[r2SCAN] O vacancy with 2 N in place of 2 O beside it near the interface of amorphous Al2O3 on bixbyite In2O3(001), 0.0 Å past interface 1 into the bixbyite In2O3 (remark: one site in one model; one charge is only metastable; includes a wider rearrangement of the stack; the same calculation in HSE06 missed its lab check): position of the +4/+3 defect level above the bixbyite In2O3 valence band maximum = 1.94 eV, position of the +3/+2 defect level above the bixbyite In2O3 valence band maximum = 2.26 eV